Simulation summary

| Crystal | Case | Method | Remark | Result |
|---|---|---|---|---|
| non-crystalline Ga-Zn oxide of metal composition Ga:Zn = 1:2 | Zn atom (bonded to 4 O; 3.67 Å from the defect) at interstitial H (charge -1; as a hydroxyl; nearest metals Zn at 2.3 Å, Zn at 2.4 Å, Ga at 2.6 Å, Ga at 2.6 Å and Ga at 2.9 Å) | HSE06 on r2SCAN geometries | such values missed their lab check; a learned potential made the glass; metals trap two of the electrons, and in HSE06 such forms are almost never as stable as charge +1; the sign means little, as η is near 1 | ⁶⁷Zn C_Q 8.6 MHz |
| MoCp adsorbed on Mo(111) | - | RPBE//rev-vdW-DF2 | the same calculation in rev-vdW-DF2 missed its lab check | energy of formation from Mo(s), CH4(g) and H2(g) 4.63 eV |